Compound; Space group; Case; Theory; Remark; Result
LiSbF6; R-3; self-trapped hole; r2SCAN; -; "trapping energy 1.75 eV; trap level above the valence band edge 4.68 eV; structural distortion energy ΔE_dist 2.93 eV"
MgCdO2; R3m; interstitial O, in the growth that favours it most; r²SCAN with HSE06 band edges; further charges may be stable; "defect formation energy ΔH_D,q (q = 0, E_F = E_V) 2.04 eV; defect formation energy ΔH_D,q (q = -1, E_F = E_V) 4.73 eV; defect formation energy ΔH_D,q (q = -2, E_F = E_V) 7.32 eV"
α-Al₂O₃; R-3c; (Hf_{Al}–C_{Al}) defect complex; HSE06; -; "binding energy for p-type limit, E_F = E_v (isolated defects minus complex) -0.14 eV; binding energy for E_F = E_v + E_g/2 (isolated defects minus complex) 0.72 eV"
perovskite YScO₃; -; point defect V_{Y}, in the growth limit that most favours this defect; r²SCAN with HSE06 band edges; -; "defect formation energy ΔH_D,q (q = +3, E_F = E_V) 3.05 eV; defect formation energy ΔH_D,q (q = +1, E_F = E_V) 3.43 eV; defect formation energy ΔH_D,q (q = 0, E_F = E_V) 5.49 eV; defect formation energy ΔH_D,q (q = -1, E_F = E_V) 5.94 eV; defect formation energy ΔH_D,q (q = -2, E_F = E_V) 7.33 eV; defect formation energy ΔH_D,q (q = -3, E_F = E_V) 8.92 eV"